Computed values

With DFT (PBEsol), we obtain for Sc substituting for Yb in YbIr2 in Fd-3m (1 in 8) an electronic density of states near the Fermi level (within about 0.4 eV) of 0.773 states/eV per atom.
Calculations on a (1 0 1)-oriented surface of Sc1 Sn1 Y1 in No. 129 (7.7 Å slab) with r2SCAN meta-GGA yield an E_surf of 1.4 J/m2.
With HSE06 hybrid DFT, we obtain for Ni on the Co site in Co1 Sb1 Th1 in No. 216 (1 of 8 replaced) (remark: doubtful: it includes the strain energy of another functional's geometry) a substitution energy E_sub of -0.5 eV.
With r2SCAN+rVV10, we obtain for Sn2S3 (tin sesquisulfide) in No. 12 a lattice parameter a of 6.682 Å, a b of 3.861 Å, a c lattice constant of 9.214 Å, a ρ of 4.808 g/cm^3, an average nearest-neighbor distance of 2.644 Å and an average nearest-neighbor distance around S (CN = 3) of 2.671 Å. When Sn2S3 (ottemannite, Pnma) is measured, the density is 4.806 g/cm³ (calculated from X-ray cell).
With r2SCAN meta-GGA, we obtain for Br5 Cl1 Rb2 Sn1 in No. 107 a highest zone-center phonon frequency of the computed cell of 278.8 cm-1 and an energy of mixing ΔE_mix (reference states: Rb2SnBr6 and Rb2SnCl6, both in space group Fm-3m) of 2.855 meV/atom.
With SCAN+rVV10, we obtain for Sn on the Sc site (site 3 of 4) in Al1 N6 Sc4 Y1 in No. 156 (with 25% tin) a calculated largest energy gap near the Fermi level of 1.034 eV and a calculated E_LUMO − E_HOMO of 0.000 eV.
With r2SCAN meta-GGA, we obtain for a (11-20)-oriented surface of Cl6 Mn1 Tl1 V1 in No. 149 (12.6 Å slab) an average nearest-neighbor distance of 2.433 Å, a height difference between the highest and lowest nuclei in the film of 12.20 Å and a minimum interatomic distance of 2.211 Å.
With DFT (PBEsol), we obtain for Cu3VSeS3 in R3m a directionally averaged hole effective mass (harmonic mean) of 0.628 m0 and an energy of mixing ΔE_mix (reference states: Cu3VSe4 and Cu3VS4, both in space group P-43m) of -2.589 meV/atom.
Calculations on Ir on the Fe site (next to 8 Fe) in D03 triiron silicide (1 of 24 replaced) with OFR2 yield an electronic density of states near the Fermi level (within about 0.4 eV) of 0.852 states/eV per atom, a near-EF spin polarization of 2.26 %, a cell spin magnetic moment of 39.04 μB and a max. atomic spin moment ms of 2.494 μB.
Calculations on Ru1 V2 in No. 164 with DFT (PBEsol) yield an electronic density of states near the Fermi level (within about 0.2 eV) of 0.575 states/eV per atom, a Voigt–Reuss–Hill shear modulus of 115.7 GPa, a Hill-averaged Young's modulus of 302.0 GPa, an elastic modulus C11 of 403.5 GPa, an elastic modulus C12 of 176.5 GPa and an elastic modulus C13 of 194.0 GPa.
Calculations on Cd substituting for Sb in a sheet of Bi4Sb2SeTe8 (1 in 4) with HSE06 hybrid DFT yield a work function φ of 5.5 eV.
With HSE06 hybrid DFT, we obtain for HgSnBi2 in R-3m (remark: doubtful: it includes the strain energy of another functional's geometry) an enthalpy of formation of 0.1 eV atom⁻¹.